Calculated properties

gas-phase reaction TeCl2 → TeCl + Cl by PBE0-D3(BJ) → length of the Te-Cl bond to the dissociating ligand before dissociation 2.319 Å, total Wiberg-Mayer bond order to the dissociating ligand 0.91, relaxed stretching force constant of the bond being broken 239 N/m, total Bader charge of the departing ligand in the reactant complex -0.45 e, electronic dissociation energy to frozen fragments 279 kJ mol⁻¹
gas-phase reaction TeHCl → TeH + Cl by PBE0-D3(BJ) → length of the Te-Cl bond to the dissociating ligand before dissociation 2.332 Å, total Wiberg-Mayer bond order to the dissociating ligand 0.90, relaxed stretching force constant of the bond being broken 238 N/m, total Bader charge of the departing ligand in the reactant complex -0.46 e, electronic dissociation energy to frozen fragments 277 kJ mol⁻¹